First-principles data

formula  symmetry  method  result
Cu2HfSe3  P21/m  r2SCAN+rVV10  ΔE_f -0.81 eV/atom
tetragonal Ta5Cr4Al  P4/mmm, tetragonal  r2SCAN  calculated band-gap energy (incl. SOC) 0.00 eV
orthorhombic Ba(AsF6)(BF4)  Pnma, orthorhombic  HSE06  calculated minimum direct band gap 8.15 eV; calculated band-gap energy (incl. SOC) 8.15 eV
monoclinic In2SnBi3  P2_1/m, monoclinic  r2SCAN+rVV10  principal EFG component V_zz at the Sn site 9.39 ×10²¹ V/m²; quadrupole asymmetry parameter for tin 0.74
tetragonal Sr2Pd4ZnIn3  P-4m2, tetragonal  r2SCAN  real part of the dielectric function at 633 nm -12; imaginary relative permittivity (2nk) at 633 nm 11
orthorhombic Cs2Ga2As2O7  Imm2, orthorhombic  HSE06  calculated minimum direct band gap 4.99 eV; calculated band-gap energy (incl. SOC) 4.91 eV
orthorhombic SrCa2Ag4  Immm, orthorhombic  r2SCAN  number of electrons in occupied 4d states per Ag atom 9.9; silver 4d band centre (filled states only, Fermi level at zero) -5.02 eV
MgPd3Sn3  R-3  r2SCAN  average interband contribution to Im(ε) in the 800–2500 nm range 13